Simulation summary

Compound  Symmetry  Theory  Decomposition energy ΔEd (compound minus competing phases) [meV atom⁻¹]  Total DOS at the Fermi energy [per eV per atom]
CrFe2GaGe2  Cmmm  r2SCAN meta-GGA  72  0.46